According to DFT-PBEsol, SnGa2Co3Ge in C2/c (ferromagnetic order) has a formation energy of -0.2 eV/atom. According to DFT-PBEsol, Ni7Co5 in C2/m has a formation energy of 0.0 eV/atom. According to PET-OMat-S (machine-learned potential), Ga2CoZr in Cmcm has a formation energy of -0.5 eV/atom. At the PET-OMAD-S (machine-learned potential) level, MgTiIrGa in F-43m shows a formation energy of -0.5 eV/atom. According to TM, Hg2Zn3Se3Te2 in Cm (remark: doubtful: it includes the strain energy of another functional's geometry) has a formation energy of -0.3 eV/atom. At the DFT-HSE06 level, IrMoTaTi in F-43m shows a formation energy of -0.7 eV/atom. According to vdW-DF-cx, cubic TaBiBa2O6 (remark: doubtful: it includes the strain energy of another functional's geometry) has a formation energy of -2.7 eV/atom. At the mBEEF level, AuPdYb2Sb2 in P-4m2 shows a formation energy of -1.1 eV/atom. At the DFT-r2SCAN level, Lu3In5 in Cmmm shows a formation energy of -0.5 eV/atom. At the PET-OMat-S (machine-learned potential) level, AlGa2YN4 in C2/m shows a formation energy of -0.7 eV/atom. At the DFT-r2SCAN level, Fe2Pt3Ni2 in Cm shows a formation energy of -0.2 eV/atom. At the rev-vdW-DF2 level, InAgS in Ima2 (remark: doubtful: it relaxed to a cell whose proportions differ from the given one's by over 8%) shows a formation energy of -0.2 eV/atom. According to MACE-MPA-0 (machine-learned potential), SnGe8C in R3m has a formation energy of 0.3 eV/atom. According to PET-OMAD-S (machine-learned potential), AlIn2PAs2 in Pm has a formation energy of -0.3 eV/atom. According to DFT-PBEsol, Y2BaSe3 in P-3m1 (P-3m1 ordering) has a formation energy of -1.9 eV/atom. According to DFT-r2SCAN, BaRhPb3 in I4mm has a formation energy of -0.5 eV/atom. According to WC, W5Ta4Cu in P4/mmm (remark: doubtful: it includes the strain energy of another functional's geometry) has a formation energy of 0.0 eV/atom. At the vdW-DF-C09 level, PtSn2Se6 in P-3m1 (remark: doubtful: it relaxed to a cell whose proportions differ from the given one's by over 8%) shows a formation energy of -0.4 eV/atom. According to DFT-HSE06, Sc6MnZnN2 in R32 (remark: doubtful: it includes the strain energy of another functional's geometry) has a formation energy of -1.0 eV/atom. According to DFT-PBEsol, WMnSr2O6 in P2_1/c (remark: not the ground state) has a formation energy of -2.5 eV/atom. According to DFT-PBEsol, LaAu2Hg2 in I4/mmm has a formation energy of -0.5 eV/atom. According to DFT-PBEsol, GaAlNi3Ta in Pmmm has a formation energy of -0.4 eV/atom. According to DFT-HSE06, Nb6MgPd3 in Amm2 has a formation energy of -0.3 eV/atom. According to DFT (LDA), C16H4Cl4N4 in P-1 (remark: doubtful: it includes the strain energy of another functional's geometry) has a formation energy of 0.1 eV/atom.